Computed values

Compound; Space group; Theory; Result
LaRhAl4Si2; P4/mmm; r²SCAN; "imaginary dielectric function ε2 (interband only) at 0.5 eV 37; imaginary dielectric function ε2 (interband only) at 0.75 eV 27; imaginary dielectric function ε2 (interband only) at 1 eV 29; imaginary dielectric function ε2 (interband only) at 1.25 eV 28; imaginary dielectric function ε2 (interband only) at 1.5 eV 28; imaginary dielectric function ε2 (interband only) at 2 eV 25"
YbC6; P63/mmc; r²SCAN; "imaginary dielectric function ε2 (interband only) at 3 eV 2.2; imaginary dielectric function ε2 (interband only) at 5 eV 2.4"